DFT results

HSE06 ΔSCF on r²SCAN+rVV10 geometries predicts that a Si atom (in H5Si2; bonded to 3 H and Si) of reacted Si2H6 (split into H5Si2 (on Hf and O) and H (on Hf)) on clean monoclinic HfO2(001) surface (coverage 0.95 × 10¹⁴ cm⁻²) (remark: not checked against measurements; the surface is metastable, as it has a lower form; other products may be lower) has a core-level Si 2p3/2 binding-energy shift (relative to Si bonded to 3 H and Si in gaseous Si2H6) of -0.47 eV.
harmonic transition-state theory on r²SCAN+rVV10//rev-vdW-DF2 gives the reaction Co(CH2CHCH2)(CO)3* → Co(CH2CHCH2)(CO)2* + CO* on Si-terminated CoSi2(111) precovered with 2.7 N(CH3)2 per nm² (1.49 nm² cell) (remark: the same calculation in rev-vdW-DF2 missed its lab check on clean surfaces' barriers; the path may rise further; only an estimate, as no saddle converged; may be too fast, as any rise to the separated fragments isn't counted) a log10 of the forward rate constant in s⁻¹ (200 °C) of 7.8, a log10 of the forward rate constant in s⁻¹ (300 °C) of 8.3 and a log10 of the forward rate constant in s⁻¹ (400 °C) of 8.7.
rev-vdW-DF2//r²SCAN+rVV10 gives the reaction O-H* + (O)2Zr(NEtMe)2* → (O)3Zr(NEtMe)* + HNEtMe (later ligand exchange; following O-H* + Zr(NEtMe)4 → O-Zr(NEtMe)3* + HNEtMe and then O-H* + O-Zr(NEtMe)3* → (O)2Zr(NEtMe)2* + HNEtMe; the grafted Zr is bonded to two O of the surface) on non-crystalline SiO2 bearing 4.1 surface OH groups per nm² (in-plane supercell area of 1.45 nm²) (remark: not checked against measurements; one patch of a glass that a learned potential made) a reaction energy (to the separated products, at the best site found) of 0.18 eV.
PBE0-D3(BJ)/SMD//B3LYP-D4 gives the wet-etch step in which H3PO4 in water breaks the Sn-O bond of the SnO cluster model Sn(OH)-OSnOH (3 additional explicit H₂O, etchant at 1 mol L⁻¹, path starting with binding of the new group at the metal center) (remark: this method missed its lab check; the change with temperature is unreliable; rough, as its top isn't a saddle; the metal has fewer neighbors than in many solids, so may react far more easily than its film; the metal may hold too few waters; ωB97M-V's barriers on metals are below measured ones; forms with a further bridge, which can be much lower, were left out) a log10 of the Eyring rate per bond in s⁻¹ (80 °C, 1 mol/L of etchant) of 9.0 and a log10 of the Eyring rate per bond in s⁻¹ (160 °C, 1 mol/L of etchant) of 9.4.
LDA gives polar orthorhombic (Pca21) ZrO2 with Sc on 12.5% of the cation sites and W on 6.25% of the cation sites (no applied stress, one quasirandom Zr26Sc4W2O64 supercell, single-domain homogeneous reversal, Pbcm-mediated, O crossing from one side of the cation planes to the other) (remark: not checked against measurements) a switching barrier of 138.3 meV per formula unit, an energy of the reversed state relative to the start, with the dopants left in place of -1.4 meV per formula unit and a spontaneous polarization (half the charge switched along c) of 69.2 μC/cm².
r²SCAN on HSE06 geometries predicts that the F-Sc pair (F_i–Sc_Si) in 4H-SiC (4H polytype, charge -1, spin 1/2, on the quasi-cubic site of Si, about C1 symmetry, nucleus: C with 4 Si at 1.87 to 1.90 Å, 2.69 Å from the atom with the most spin) (remark: this charge is never the stable one; in a test radical the isotropic part was over 25% off the all-electron value) has an isotropic ¹³C hyperfine coupling a of 36.4 MHz and an axial ¹³C hyperfine coupling b (A∥ = a + 2b) of 9.25 MHz.
r²SCAN+rVV10 on rev-vdW-DF2 geometries predicts that an ordered monolayer of the phosphonic acid C6H7O3P (R-PO(OH)2 → RPO3H* + ½ H2, R = phenyl) on bare Cu(110) surface (remark: not checked against measurements; a thicker slab binds a little more weakly; a small difference, which magnifies errors; at one density or more, a proton has passed between the heads, so the equation gives their average form) has a reaction energy per added molecule (on going from 3.72 to 4.46 per nm², negative if favourable) of -1.8 eV.
optB88-vdW//rev-vdW-DF2 gives CH3CH2OH* dissociation into CH3CH2O* + H* on the Ir(111) surface at an acac coverage of 3.1 nm⁻² (1.61 nm² cell, acac: acetylacetonate) (remark: the same calculation in rev-vdW-DF2 missed its lab check on clean surfaces' barriers; the layer has a lower arrangement that the search missed; the layer rearranges into a lower form than its reference; the search may have missed a lower arrangement of the layer) an activation barrier from the adsorbed reactant of 0.80 eV.
LAK on r²SCAN geometries predicts that an O atom (bonded to 4 In; 2.64 Å from the defect) at an O vacancy holding one H (charge +1; as H on metal; the missing O was bonded to 3 In and 1 Zn; nearest metals Zn at 2.0 Å, In at 2.1 Å, In at 2.2 Å, In at 2.8 Å and In at 3.5 Å) in amorphous In-Zn-O with In:Zn = 2:1 (remark: such values missed their lab check; a learned potential made the glass; the sign means little, as η is near 1) has a quadrupole coupling C_Q of ¹⁷O of 2.16 MHz.
PBE0-D3(BJ)//ωB97X-D3(BJ) predicts that the gas-phase ion-pair formation e⁻ + Cr(CO)5(NCMe) → Cr(CO)5⁻ + MeCN⁺ + e⁻ (NCMe: acetonitrile) (remark: not checked against measurements; the double hybrid and the other functionals disagree) has a thermochemical threshold energy at 0 K of 10.90 eV.
HSE06-D3(BJ)//r²SCAN+rVV10 gives the reaction O-H* + TiI4 → O-TiI3* + HI (first ligand exchange) on α-Al2O3(0001) hydroxylated to 15.3 bridging OH/nm² (in-plane supercell area of 1.37 nm²) a theoretical gap of the thin slab with its surface states (before the step) of 5.65 eV, a highest occupied level of the slab (before the step, relative to vacuum) of -6.32 eV, a lowest unoccupied level of the slab (before the step, relative to vacuum) of -0.67 eV, a theoretical gap of the thin slab with its surface states (after the step, with any gaseous product gone) of 2.58 eV, a highest occupied level of the slab (after the step, with any gaseous product gone, relative to vacuum) of -6.74 eV and a lowest unoccupied level of the slab (after the step, with any gaseous product gone, relative to vacuum) of -4.15 eV.
r²SCAN predicts that ruthenium solute at the Σ9 (114)[1-10] coincidence-site-lattice symmetric tilt boundary in bcc tungsten (solute swapped for a W atom 2.1 Å from the plane of the boundary, one per 0.85 nm² of boundary area) (remark: this method missed its lab check) has a segregation energy from a substitutional site in bulk W (negative if bound) of -0.99 eV.
HISS predicts that the Zn-Zn pair (ZnSi–ZnSi) in diamond cubic Si (overall spin moment 1 μB when the defect charge is -1, 0 μB when it is -2) (remark: this method missed its lab check) has a transition level above valence band (-1/-2) of 0.66 eV and a transition level below conduction band (-1/-2) of 0.76 eV.
HSE06 gives the H-Ta pair (H_i–Ta_Zr) in monoclinic ZrO2 (space group P21/c) (lowest formation energy configuration for each q) (remark: not checked against measurements) a relaxation volume (charge -1, Fermi level at the valence band top) of -0.5 Å³ and a relaxation volume (charge -1, Fermi level at the conduction band bottom) of 0.0 Å³.
r²SCAN molecular dynamics gives the recoil ejection of F from the surface of fluorinated In2O3(111) (bixbyite) with 3.4 μ-F per nm² (one run with a 6.572 eV kick on the outermost F, 2-fold F-In bonded to the surface, 25° from the outward normal at a random open azimuth, 1.78 nm² surface cell at 0 K) a magnetic moment within the F's atomic spheres (at 7.82 fs) of 0.00 μB, a magnetic moment within the F's atomic spheres (at 15.06 fs) of 0.00 μB, a magnetic moment within the F's atomic spheres (at 24.56 fs) of 0.00 μB, a magnetic moment within the F's atomic spheres (at 35.47 fs) of 0.24 μB, a magnetic moment within the F's atomic spheres (at 49.54 fs) of 0.40 μB and a magnetic moment within the F's atomic spheres (at 64.84 fs) of 0.48 μB.
PBEsol on r²SCAN geometries gives an additional cobalt atom in the amorphous GeSe matrix (charge state +1, EF at midgap, averaged over the lowest-energy site of each cell) (remark: not checked against measurements; a learned potential made the glass; charge or spin leaves the guest in some cells) a solution energy (against bulk Co) of -0.24 eV and a solution energy (against a free Co atom) of -6.06 eV.
detailed balance with unit sticking on r²SCAN+rVV10//rev-vdW-DF2 predicts that SiBr3I adsorbed on the Si-terminated HfSi(210) surface (b < c < a) (remark: the same calculation in rev-vdW-DF2 missed its lab check on binding energies; an adsorbate has partly split; a pose with a barely broken bond is lower; some starts fell apart, so it may be short-lived) has a log10 of the desorption rate constant in s⁻¹ (200 °C) of -8.2, a log10 of the desorption rate constant in s⁻¹ (300 °C) of -4.0 and a log10 of the desorption rate constant in s⁻¹ (400 °C) of -1.2.
r²SCAN+rVV10 predicts that a single germanium atom on the ruthenium (0001) surface covered by a full monolayer of hydrogen at fcc hollow sites (remark: not checked against measurements) has an adsorption energy from the free atom (negative if bound) of -3.982 eV.
PBEsol + Landauer transport gives W substituting for Cu at the Σ5 (310)[001] symmetric tilt grain boundary in θ-CuAl2 (1.1 solute atoms/nm²) (remark: the same calculation in r2SCAN missed its lab check on pure metals' clean boundaries; may include another fault beside the boundary; may not be converged) a specific resistance added to the clean boundary's of 0.383 fΩ m², a specific resistance of 0.830 fΩ m², a mean electron reflection probability of 44.3 % and a Landauer conductance per area of 0.5333 ×10¹⁵ S/m².
HSE06 on r²SCAN geometries predicts that a Zn atom (bonded to 4 O; 3.26 Å from the defect) at interstitial H (charge +1; as a hydroxyl; nearest metals Ga at 2.6 Å, In at 2.7 Å, In at 2.8 Å, In at 2.9 Å and Zn at 3.3 Å) in amorphous In-Ga-Zn oxide (In:Ga:Zn = 5:1:6) (remark: such values missed their lab check; a learned potential made the glass; the sign means little, as η is near 1) has a quadrupole coupling C_Q of ⁶⁷Zn of 17.6 MHz.
RPBE predicts that Mn migration by the vacancy mechanism in Ni (space group Fm-3m) (path: the lowest for long-range travel, on Ni's site, paired with a vacancy of Ni) (remark: a rival form or path lies close; this method missed its lab check) has a migration barrier at a hydrostatic volume change of -1.5% of 1.074 eV, a migration barrier at a hydrostatic volume change of +1.5% of 1.012 eV, a migration barrier at -2% biaxial strain in the (111) plane in the most favourable orientation of 1.084 eV, a migration barrier at +2% biaxial strain in the (111) plane in the most favourable orientation of 0.985 eV, a migration barrier at -1% strain under uniaxial stress along [100] in the most favourable orientation of 1.008 eV and a migration barrier at +1% strain under uniaxial stress along [100] in the most favourable orientation of 0.977 eV.
r²SCAN predicts that vacancy-assisted Ga migration in TiSi (space group Pnma) (on the Si site, paired with a V_Si, axes b < c < a, rich limits from the pure elements or spontaneous vacancy formation, competing phases ignored) (remark: this method missed its lab check; diffusion in real samples may be far faster) has an activation energy of diffusion with equilibrium vacancies (Ti-rich) of 4.21 eV and an activation energy of diffusion with equilibrium vacancies (Si-rich) of 5.82 eV.
PBE0-D3(BJ)/SMD//B3LYP-D4 with no outer waters predicts that the binding of C2H3O2⁻ to [Ga(C2H3O2)2(H2O)4]⁺ in water to form [Ga(C2H3O2)3(H2O)3] and H2O (ligand, in any protonation state: acetate) (remark: the same calculation in ωB97M-V/SMD missed its lab check; the method's mean absolute error on like measurements is 10.0 log units) has a log10 of the binding constant at 25 °C of 9.8.
transition-state theory with Eckart tunneling on PW6B95-D3(BJ)//ωB97X-D3(BJ) predicts that the gas-phase reaction Ta(CH3O)3(OH)2 + H2O → Ta(CH3O)2(OH)3 + CH3OH (remark: the same calculation in ωB97M-V missed its lab check on rates; overstated, as the saddle lies below the reactants) has a log10 of the rate constant in cm³ molecule⁻¹ s⁻¹ (100 °C, high-pressure limit) of -14.1, a log10 of the rate constant in cm³ molecule⁻¹ s⁻¹ (200 °C, high-pressure limit) of -14.1, a log10 of the rate constant in cm³ molecule⁻¹ s⁻¹ (300 °C, high-pressure limit) of -14.1 and a log10 of the rate constant in cm³ molecule⁻¹ s⁻¹ (400 °C, high-pressure limit) of -14.0.